DFT results

According to PBEsol, SrCaSi [Pnma] (-1% biaxial strain in the (001) plane) (remark: doubtful: the gap is so narrow that the bands may be inverted) has an electron effective mass of 0.15 m₀.